At the DFT (PBEsol) level, MoSi2-type Hf2Cu ((001) in-plane biaxial strain of -0.8%) shows a DOS near EF (about ±0.2 eV) of 0.511 states/eV per atom, an average Fermi velocity of 4.120 10⁵ m/s, a strain-induced change in total energy of 1.223 meV per atom and an average of the two in-plane principal stresses (tension taken as positive) of -1.429 GPa.